First-principles data

compound  symmetry  method  energy difference ΔE with respect to the I4/mmm phase [meV per atom]
LiCl (lithium chloride)  Pm3̄m, no. 221  vdW-DF  213.8